PBEsol gives NaLiMnTa$_3$O$_8$ (R3m) an E$_{form}$ of -2.32 eV atom⁻¹.

r2SCAN gives Zr₃NbMoWN₆ (Cm) an E$_{form}$ of -1.15 eV atom⁻¹.

PBEsol gives VZr$_2$NbO$_8$ (I-4) an E$_{form}$ of -2.97 eV atom⁻¹.

LDA predicts that ordered GaP$_{0.5}$Sb$_{0.5}$ (Pm) (remark: doubtful: it includes the strain energy of another functional's geometry) has an E$_{form}$ of -0.21 eV atom⁻¹.

PBE predicts that PdPtSi (P-62m) (remark: doubtful: it includes the strain energy of another functional's geometry) has an E$_{form}$ of -0.70 eV atom⁻¹.

r²SCAN+rVV10 gives PbCdHgSn$_2$S$_5$ (I4mm) an E$_{form}$ of -0.52 eV atom⁻¹.

PBEsol predicts that γ-Nb$_4$N$_3$ has an E$_{form}$ of -1.21 eV atom⁻¹.

PET-OMat-S (machine-learned potential) predicts that TiVSi2 (Cmmm) has an E$_{form}$ of -0.40 eV atom⁻¹.

rVV10 predicts that Zr$_2$GeSi$_3$O$_{12}$ (P2) (remark: doubtful: it includes the strain energy of another functional's geometry) has an E$_{form}$ of -2.85 eV atom⁻¹.

PBEsol gives ordered PtGe$_{0.25}$Si$_{0.75}$ (Pm) (remark: doubtful: it includes the strain energy of another functional's geometry) an E$_{form}$ of -0.66 eV atom⁻¹.

r2SCAN gives a 2D slab of CdI2-type PtSe$_2$ (1-layer) (remark: doubtful: it includes the strain energy of another functional's geometry) an E$_{form}$ of -0.43 eV atom⁻¹.

PET-MAD-S 1.6 (machine-learned potential) predicts that HfMoN$_2$ (P-6m2) has an E$_{form}$ of -1.05 eV atom⁻¹.

LDA gives oP10-FeB$_4$ (remark: doubtful: it includes the strain energy of another functional's geometry) an E$_{form}$ of -0.24 eV atom⁻¹.

PBEsol predicts that Ta6Ni16Si7 (Fm-3m) has an E$_{form}$ of -0.67 eV atom⁻¹.

PBE predicts that Hf$_2$Zr$_2$Si$_4$SeS$_3$ (I4mm) has an E$_{form}$ of -1.13 eV atom⁻¹.

PBEsol predicts that GaAlNAs (P3m1) has an E$_{form}$ of -0.26 eV atom⁻¹.